According to DFT-HSE06, Y2NiZnO6(11-20) surface (space group No. 148) (5.4 Å thick layer) has a calculated smallest valence-to-conduction band gap at the same k-point of 2.127 eV.